Calculated properties

Calculations on cubic CuCdSi (F-43m) with SCAN+rVV10 yield a DOS within ~0.2 eV of E_F of 0.315 states/eV per atom and an average v_F of 10.68 10⁵ m/s. With r²SCAN, we obtain for trigonal AlGaInN3 (P3m1) (at 2.5 GPa) a lowest zone-center optical phonon frequency (negative if imaginary) of 91.45 cm^-1, a lattice thermal conductivity (κ_xx + κ_yy + κ_zz)/3 at room temperature of 72.33 W/m-K, a phonon thermal conductivity perpendicular to the c-axis at room temperature of 86.57 W/m-K, a c-axis phonon thermal conductivity κ_ph at room temperature of 43.84 W/m-K and an average lattice thermal conductivity of the isotopically pure crystal at room temperature of 74.46 W/m-K. With GGA-PBEsol, we obtain for hexagonal SnNi2Zr (P6_3/mmc) (remark: without LO-TO splitting) a highest optical phonon frequency at Γ of 239 cm^-1. With DFT-LDA, we obtain for tetragonal Mg2Li2AsP (P-4m2) (superlattice, 1/1 stacking) an electron effective mass of 0.29 m_e. With SCAN+rVV10, we obtain for orthorhombic In2B3As2Sb3 (Imm2) a calculated band gap of 0.00 eV. With GGA-PBEsol, we obtain for cubic GaCa3O (Pm-3m) (-1.6% (001) biaxial strain) (remark: doubtful: the k-mesh, or the interpolation on it, may be too coarse) an average volume per atom of 20.9 Å^3/atom. With HSE, we obtain for wurtzite magnesium telluride (under uniaxial strain of -1% in the [11-20] direction) a lowest zone-center optical phonon frequency (negative if imaginary) of 40.72 cm^-1. With HSE, we obtain for orthorhombic barium azide (Fddd) (keeping the CaN6 lattice) a calculated minimum direct energy gap of 5.169 eV. Calculations on hexagonal Ni5Nb (P-62m) with r²SCAN yield a DOS within ~0.2 eV of E_F of 0.815 states/eV per atom. Calculations on tetragonal Ti3Sr4O10 (I4/mmm) (-1% (001) biaxial strain) with HSE yield a calculated minimum direct energy gap of 3.716 eV. Calculations on Sr2Pd2FeRuGe4 (C222) with SevenNet-l3i5 (machine-learned potential) yield an average volume per atom of 19.6 Å^3/atom. With r2SCAN+D4, we obtain for monoclinic Ra4SO3 (C2/m) an average volume per atom of 27.1 Å^3/atom.